Calculated properties

Q: What does PBEsol ΔSCF on r2SCAN+rVV10 geometries give for a surface Si atom (bonded to 4 O, and to O of the adsorbate; 1.5 Å below the adsorbate-free surface's top heavy atom) beside intact adsorbed MeOH on dried a-SiO2 with strained, exposed Si atoms and 1.4 free OH groups per nm² (coverage = 0.69/nm2) (remark: its lab check passed, but had no case like this; one small patch, and a learned potential made the glass; the surface is metastable, as it has a lower form)?
A: The silicon 2p3/2 ionisation energy referred to the adsorbate-free surface's vacuum level after calibration against a single measured line is 109.34 eV and the ΔEB(Si 2p3/2) relative to the substrate line is 0.76 eV.

Task: estimate the ωB97M(2)//PBE0-D3(BJ) result for the gas-phase reaction TiCl4 + H2 → TiHCl3 + HCl (remark: not checked against measurements).
Answer: ΔH‡ (298 K), one step, relative to separated reactants 176.0 kJ mol⁻¹

Q: What does RPBE//rev-vdW-DF2 give for CH2C(O)O adsorbed on Ru(10-11) (remark: the same calculation in rev-vdW-DF2 missed its lab check)?
A: The ΔE_form with CH4, H2O and H2 gases as the energy reference is 2.83 eV.

Q: What does ωB97M-V//ωB97X-D3(BJ) give for gaseous ZnMeCl (name: chloro(methyl)zinc)?
A: The energy change of the cation on relaxation from the neutral geometry is -0.59 eV.

Q: What does DFT (LDA) give for a 4-layer stack of H-MoTe2 in AbA BcB AbA BcB stacking (sites lettered from the bottom, anions in capitals, in an applied vertical field D/ε0, positive upward, atoms held fixed) (remark: not checked against measurements)?
A: The electronic contribution to the vertical polarizability per unit area over ε_0 (field derivative of the potential step) is 25.34 Å.

Task: estimate the HSE06 on r2SCAN geometries result for an O atom (bonded to 2 Ga and 1 Zn; 2.83 Å from the defect) at an O vacancy (charge +2; the missing O was bonded to 3 Ga; nearest metals Ga at 1.7 Å, Ga at 1.9 Å, Zn at 3.1 Å, Zn at 3.3 Å and Ga at 3.4 Å) in amorphous 1:3:2 indium-gallium-zinc oxide (remark: such values missed their lab check; a learned potential made the glass; includes a lasting rearrangement of the glass; the sign means little, as η is near 1).
Answer: ¹⁷O quadrupole coupling C_Q (eQV_zz/h) -3.87 MHz

Task: estimate the r2SCAN+rVV10 with PBEsol's Born charges and ε∞ result for the 4-formula-unit SrTiO3 perovskite supercell with 1 Ba substituted for Sr ((001) film at +2% biaxial strain, space group Pmm2, pseudocubic axes a ≤ b, single domain at 0 K and fixed strain) (remark: this method missed its lab check; functionals give different space groups; for one orientation of the dopants; the cell is polar, so this may be a frozen ferroelectric's response; omits the quantum motion that keeps real SrTiO3 non-polar).
Answer: static relative permittivity εr (lowest principal value) 34.6, intermediate principal value of the static permittivity tensor 69.8 and maximum static dielectric eigenvalue ε_max 99.7

Task: estimate the r2SCAN-D4/SMD//B3LYP-D4 result for the aqueous cleavage of the Si-O bond of Si(CH(CH3)2)(OH)2-OSiH3 (a cluster model of a low-k film or a silane's monolayer) by HF (explicit solvation by 3 further H2O, 1 mol dm⁻³ etchant, by an associative mechanism) (remark: this method missed its lab check).
Answer: ΔGRC relative to isolated reactants (T = 25 °C) 11.6 kJ mol⁻¹, G(TS1) − G(separated reactants) for Si–F bond formation with H transfer at 25 °C 60.7 kJ mol⁻¹, G(first intermediate, adduct) − G(separated reactants) at 25 °C 57.3 kJ mol⁻¹, ΔG(separated reactants → adduct Int2) at 25 °C 48.2 kJ mol⁻¹, ΔG(TS3, Si–O cleavage) vs. separated reactants at 25 °C 50.7 kJ mol⁻¹ and relative free energy of the product complex (PC) at 25 °C, with the sum of the isolated reactants set to zero 8.2 kJ mol⁻¹